Computed values

crystal  symmetry  functional  remark  result
LiBiTe2  I41/amd  r2SCAN+rVV10  without spin-orbit coupling  calculated band gap E_g 0.44 eV
ordered Ba0.5Ca0.5Ga2  P6/mmm, No. 191  r²SCAN  -  heat of formation -0.58 eV atom⁻¹
GeMo2Tc(201)  P4_2/mmc, No. 131  PBEsol  -  work function 4.57 eV
CuAsTeSe  P21/m  r²SCAN  -  ρ_calc 5.91 g/cc; decomposition energy (negative if stable) 77 meV per atom; cohesive energy E_c 2.94 eV atom⁻¹; Fermi-level density of states 0.06 per eV per atom